Calculated properties

When Ni4GeSi3 [No. 146] is calculated with optB88-vdW, the DOS within ~0.4 eV of EF is 0.380 states/eV per atom.
We ran GGA-PBEsol on Mg2SiGeO6 [No. 8] and found that its average electronic part of the relative permittivity is 3.176 and its n∞ (orientational average) is 1.782.
We ran revPBE on chalcopyrite cadmium germanium phosphide (110) [No. 122] (4.0 Å thin film) (remark: doubtful: it includes the strain energy of another functional's geometry) and found that its E_surf is 0.4 J m-2.
When spinel ZnGa2O4 [Fd-3m] is calculated with GGA-PBEsol, the V/N is 10 Å3/atom.